Simulation summary

Q: What does PBE give for an atomically thin sheet of PtSnS2Se2 (in-plane ε_xx = ε_yy = +0.8%)?
A: The hole effective mass (harmonic mean over directions) is 0.410 m0, the total energy per atom referenced to zero strain is 1.253 meV per atom and the mean in-plane stress (σ_xx + σ_yy)/2 (negative in compression) is 0.715 N/m.

Q: What does PBE+D3(BJ) give for ScSbTe3 in P3m1?
A: The hole effective mass (harmonic mean over directions) is 0.724 m0.

Task: estimate the PBE result for R-Nb2O5 in C2/m.
Answer: hole effective mass (harmonic mean over directions) 1.980 m0

Q: What does PBE give for TaYBa2O6 in P4/mmm (uniaxial strain ∥ [110]: +1%) (remark: doubtful)?
A: The hole effective mass (harmonic mean over directions) is 0.708 m0.

Task: estimate the GFN1-xTB (tight binding) result for Ge3Si7 in Cm (+2.4% strain along the [100] axis, no transverse cell relaxation).
Answer: hole effective mass (harmonic mean over directions) 0.237 m0, total energy per atom referenced to zero strain 5.616 meV per atom and tension-positive uniaxial stress 3.228 GPa

Task: estimate the r2SCAN result for TiSn2GeO8 in Cmm2.
Answer: hole effective mass (harmonic mean over directions) 1.547 m0

Task: estimate the rev-vdW-DF2 result for LiKTe in P4/nmm (remark: doubtful).
Answer: hole effective mass (harmonic mean over directions) 0.524 m0

Task: estimate the PBE result for PbSi2C3 in Imm2 (uniaxial strain ∥ [010]: +0.8%) (remark: doubtful).
Answer: hole effective mass (harmonic mean over directions) 0.858 m0

Q: What does PBE give for CaZn3O4 in Pm?
A: The hole effective mass (harmonic mean over directions) is 0.764 m0, the VRH shear modulus G is 30.50 GPa and the isotropic Young's modulus in the Voigt–Reuss–Hill (VRH) scheme is 83.67 GPa.

Q: What does LAK give for Cd2HfSnO6 in C2/m?
A: The hole effective mass (harmonic mean over directions) is 2.055 m0.

Q: What does LDA give for Zn5Mg3S8 in Pm ((100) in-plane biaxial strain of -1%)?
A: The hole effective mass (harmonic mean over directions) is 0.487 m0, the total energy per atom referenced to zero strain is 1.620 meV per atom and the average of the two in-plane principal stresses (tension taken as positive) is -1.210 GPa.

Q: What does revTPSS give for Sn2HfSiO8 in Cmmm?
A: The hole effective mass (harmonic mean over directions) is 1.790 m0.

Q: What does LDA give for Li2H2OSe in Pm (remark: doubtful)?
A: The hole effective mass (harmonic mean over directions) is 0.556 m0.

Task: estimate the LDA result for ZnSnO2 in P4mm (remark: doubtful).
Answer: hole effective mass (harmonic mean over directions) 1.645 m0

Q: What does LDA give for PbMg7Se6Te2 in Amm2?
A: The hole effective mass (harmonic mean over directions) is 1.806 m0.

Task: estimate the PBE result for ZrGa2BaO6 in P4/mmm.
Answer: hole effective mass (harmonic mean over directions) 1.103 m0

Q: What does PBE give for Ti2PbBaO6 in Pm ((001) in-plane biaxial strain of -1.5%)?
A: The hole effective mass (harmonic mean over directions) is 0.612 m0.

Q: What does PBE give for ZnCdSSe in P3m1 (under biaxial strain of -3% in the (0001) plane, other dimensions fixed)?
A: The hole effective mass (harmonic mean over directions) is 0.345 m0.

Task: estimate the PBE result for Mg2AlVO6 in Cc.
Answer: hole effective mass (harmonic mean over directions) 3.011 m0

Task: estimate the PBE result for Zn5Mg3O8 in Imm2 (under biaxial strain of +1.5% in the (010) plane, other dimensions fixed).
Answer: hole effective mass (harmonic mean over directions) 0.865 m0, total energy per atom referenced to zero strain 4.741 meV per atom and average of the two in-plane principal stresses (tension taken as positive) 3.989 GPa

Task: estimate the r2SCAN result for K2CO3 in P63/mmc (remark: doubtful).
Answer: hole effective mass (harmonic mean over directions) 3.257 m0

Task: estimate the PBEsol result for Pb2SSe in Pmmn (remark: doubtful).
Answer: hole effective mass (harmonic mean over directions) 0.113 m0

Q: What does PBE give for TaGaO4 in Cmc21 ((010) in-plane biaxial strain of +1%) (remark: doubtful)?
A: The hole effective mass (harmonic mean over directions) is 1.488 m0.

Q: What does PBE give for Hf2MgO5 in Cmcm (at the lattice parameters of MgTi2O5) (remark: doubtful)?
A: The hole effective mass (harmonic mean over directions) is 1.348 m0.

Task: estimate the PBE+D3(BJ) result for SnGe2SiO8 in C2/m (uniaxial strain ∥ [001]: +1%).
Answer: hole effective mass (harmonic mean over directions) 1.476 m0

Q: What does mBJ give for Zn4CdS5 in P3m1 ((0001) in-plane biaxial strain of -2%)?
A: The hole effective mass (harmonic mean over directions) is 0.850 m0.

Q: What does PBEsol give for BaSrZrTiO6 in P4/n (remark: doubtful)?
A: The hole effective mass (harmonic mean over directions) is 1.431 m0.

Task: estimate the WC result for Ga3AlP4 in P3m1 (+1% uniaxial strain along [0001]).
Answer: hole effective mass (harmonic mean over directions) 0.278 m0

Task: estimate the revPBE+D3(BJ) result for CdSbSe3 in C2/m.
Answer: hole effective mass (harmonic mean over directions) 0.304 m0

Q: What does PBE give for WHfO5 in I4mm (remark: doubtful)?
A: The hole effective mass (harmonic mean over directions) is 1.601 m0.

Q: What does r²SCAN+D3(BJ) give for RbAg3O2 in P-3m1?
A: The hole effective mass (harmonic mean over directions) is 0.789 m0.

Q: What does r2SCAN give for Sn2LaNaO6 in Imm2 (remark: doubtful)?
A: The hole effective mass (harmonic mean over directions) is 1.810 m0.